DFT results

When Cu4Mg4Y3 (space group #71) is calculated with r2SCAN, the worst-axis resistivity scaling figure of merit ρ0 × λ is 19.9 ×10⁻¹⁶ Ω m².